{"formula": "bare Cu(111) surface relative to amorphous TiO2 with 4.1 OH nm⁻²", "case": "initial uptake of HfCl4 after the inhibitor trimethoxy(propyl)silane (100 Pa; a layer with a one-molecule gap in each cell wherever it stays), precursor at 10 Pa", "xc": "transition-state theory on rev-vdW-DF2//r2SCAN+rVV10 (no better than guessing on published processes)", "remark": "this method missed its lab check on sticking probabilities; first steps on ideal surfaces, not a film's selectivity; one patch of a glass that a learned potential made; the limits are for a further step that takes 1 s or no time; this approach missed its lab check on selectivity; uptake on TiO2 may be too high", "lower bound on the orders of magnitude by which uptake is faster on Cu(111) than on TiO2 at 150 °C": -8.8, "lower bound on the orders of magnitude by which uptake is faster on Cu(111) than on TiO2 at 250 °C": -10.2, "upper limit of the log10 uptake-rate ratio Cu(111)/TiO2 at 150 °C": 0.0, "upper limit of the log10 uptake-rate ratio Cu(111)/TiO2 at 250 °C": 0.0}